DFT results

According to DFT (r2SCAN), AlB2-type titanium diboride (under uniaxial strain of +3.6% in the [11-20] direction, other dimensions fixed) has a DOS within ~0.2 eV of EF of 0.132 states/eV per atom, a strain energy of 21.77 meV atom⁻¹ and a uniaxial stress (+ tensile, − compressive) of 22.00 GPa.

At the vdW-DF level, NbW2S5Te [No. 8] (under biaxial strain of -1.5% in the (010) plane) shows a DOS within ~0.2 eV of EF of 0.368 states/eV per atom.

According to DFT (r2SCAN), Ba3Zn2Ge2 [No. 71] has a DOS within ~0.2 eV of EF of 0.469 states/eV per atom, a Hill shear modulus of 17.77 GPa, a Hill-averaged Young's modulus of 45.36 GPa, a ν_VRH of 0.276, an aggregate compressional wave velocity VP of 3.304 km s⁻¹ and an isotropic aggregate VS of 1.837 km s⁻¹.

According to RPA@r2SCAN, Hf4C2AsSe [No. 187] has a ΔEf of -1.2 eV atom⁻¹.